Calculated properties

r2SCAN+rVV10 predicts that KCa2BiCl8 in P2/m has a hole effective mass along a direction 19° from [101] of 1.3 m₀, a hole effective mass along a direction 22° from [10−1] of 2.9 m₀ and a mh* along b of 5.7 m₀.

DFT (r2SCAN) gives Mg2Al3MoS8 in R-3m a hole effective mass mh* in the (001) plane of 9.4 m₀ and a mh* along c of 9.9 m₀.

r2SCAN+rVV10 predicts that C17H16O3 in P2_1 has a hole eff. mass (10° from ab-plane normal) of 13 m₀ and a mh* along b of 20 m₀.

r2SCAN+rVV10 predicts that Cu2Pt(NH3)2(CN)6 in P-3m1 has a hole effective mass mh* in the (001) plane of 42 m₀ and a mh* along c of 3.2 m₀.

r2SCAN+rVV10 predicts that Na2UGeSe4 in P2/m has a mh* along b of 0.52 m₀.

DFT (r2SCAN) gives Ag2Mo3Te3O16 in C2 a m* of holes at 12° from the a-axis of 7.0 m₀, a mh* along b of 8.6 m₀ and a hole eff. mass (12° from ab-plane normal) of 22 m₀.

r2SCAN+U predicts that Mg2Cr3O8 in P63mc has a hole effective mass mh* in the (001) plane of 6.5 m₀ and a mh* along c of 10 m₀.

DFT (r2SCAN) predicts that Rb4YPu3O12 in I4/mmm has a hole effective mass mh* in the (001) plane of 9.6 m₀ and a mh* along c of 1.6 m₀.

r2SCAN+U predicts that Mg2FeAsO6 in R3 has a hole effective mass mh* in the (001) plane of 6.2 m₀ and a mh* along c of 5.5 m₀.

r2SCAN+rVV10 gives Na2TlSbCl6 in R3 a hole effective mass mh* in the (001) plane of 1.7 m₀ and a mh* along c of 1.8 m₀.

DFT (r2SCAN) gives BaAuO2 in C2/m a hole effective mass along a direction 2° from [101] of 0.93 m₀, a mh* along b of 1.3 m₀ and a m* of holes at 29° from the c-axis of 1.9 m₀.

r2SCAN+U predicts that Zn2V3O8 in C2/m has a mh* along b of 5.0 m₀, a m* of holes at 19° from the c-axis of 7.0 m₀ and a m* of holes at 19° from the normal to (100) of 32 m₀.